We ran r2SCAN+rVV10 on a single Mo adatom on W(110) with 0.25 ML In substituted into the top layer (remark: the added element's arrangement is assumed) and found that its shortest distance to an W atom at the transition state of the lowest-barrier hop is 2.33 angstrom, its z_TS − z_top(clean) for the lowest-barrier hop is 1.54 angstrom, its Bader charge at the saddle point for the most favorable hop is 0.17 e and its abs(m_s) of the adatom from Hirshfeld partitioning, saddle point of the lowest-barrier hop is 2.99 μ_B.